DFT results

| compound | space group | case | method | remark | result | experiment |
|---|---|---|---|---|---|---|
| trigonal SnSi₄C₅ | P3m1 | -1% uniaxial strain along [0001] | DFT-PBEsol | - | a-axis lattice constant 3.179 angstrom; cell length c 12.94 angstrom; theoretical density 4.270 g/cm3; mean NN distance 1.893 angstrom; smallest first-neighbour distance of carbon 1.835 angstrom; longest C–neighbour distance in the first coordination sphere 2.045 angstrom | - |
| tetragonal Co₆TaAl | P4/mmm | - | DFT-r2SCAN | - | net spin moment 0.72 μB per atom | - |
| orthorhombic Zn₂CdO₃ | Immm | - | DFT-PBEsol | doubtful: the gap is so narrow that the bands may be crossed or inverted | computed minimum direct band gap 0.685 eV | - |
| HfN | P63/mmc | at 10 GPa | PET-OMAD-S (machine-learned potential) | without LO-TO splitting | ω_max(Γ) 671 1/cm | - |
| tetragonal PdO | P42/mmc | - | DFT-r2SCAN | without LO-TO splitting | ω_max(Γ) 605 1/cm | highest zone-centre phonon = 651 cm⁻¹ (B1g, highest of Raman-active modes only, Raman scattering) |
| tetragonal ScSbGe₂Te₂ | P4mm | - | PET-OMat-S (machine-learned potential) | without LO-TO splitting | ω_max(Γ) 203 1/cm | - |
| WMo3S8 | P-6m2 | - | PET-OMat-S+D3(BJ) (machine-learned potential) | - | ΔEf -1.00 eV atom⁻¹ | - |
| rutile iridium(IV) oxide | - | +1.5% biaxial strain in the (110) plane, other dimensions held | DFT-PBE | without LO-TO splitting | ω_max(Γ) 689 1/cm | unstrained IrO2 (rutile, P42/mnm): highest zone-centre phonon = 752 cm⁻¹ (A1g, highest of Raman-active modes only, Raman scattering) |